{"formula": "α-cristobalite SiO2(101) with 4.9 F per nm²", "case": "ligand transfer F* + SiCl(CH3)3 → Cl* + SiF(CH3)3, which hands Cl to a top Si atom (originally bonded to 3 O and 1 F), 1.63 nm² cell", "xc": "r2SCAN+rVV10", "new Cl–Si bond length in the product [Å]": 2.01}
{"formula": "otherwise uncovered silicon (001) surface with 2×1 periodicity", "case": "reaction SiH2Cl* → SiH2* + Cl* (decomposition of an adsorbed fragment; the group's Cl moves to a surface Si atom that is three or more bonds from its site, and its Si atom bonds to a surface Si atom that is two bonds from its site) at the two atoms of one dimer (Si-SiH2Cl and Si-Cl), 2.36 nm² surface cell", "xc": "r2SCAN+rVV10", "remark": "a state with two lone dangling bonds may have a lower, spin-polarized form", "length of the newly formed Cl-Si bond in the product [Å]": 2.08, "new Si-Si bond length in the product [Å]": 2.41}
{"formula": "a-Si3N4 with 4.3 NH2/nm² and 4.3 NH/nm²", "case": "reaction ZrCl4 → ZrCl3* + Cl*, 1.16 nm² supercell", "xc": "r2SCAN+rVV10", "remark": "its edge-sharing tetrahedra may be unusually reactive; one patch of a glass that a learned potential made; other bonds change too; the slab has a lower form", "Cl–Si bond length of the newly formed bond in the product [Å]": 2.07}
{"formula": "otherwise clean Si(001)-2×1, with one P atom just under the site", "case": "reaction SiH2Cl* → SiH2* + Cl* (decomposition of an adsorbed fragment; the group's Cl moves to a surface Si atom that is three or more bonds from its site, and its Si atom bonds to a surface Si atom that is two bonds from its site) at the two atoms of one dimer (Si-SiH2Cl and Si-Cl), 2.36 nm² cell", "xc": "r2SCAN+rVV10", "remark": "a state with two lone dangling bonds may have a lower, spin-polarized form; its electronic state is in doubt", "length of the newly formed Cl-Si bond in the product [Å]": 2.08, "new Si-Si bond length in the product [Å]": 2.40}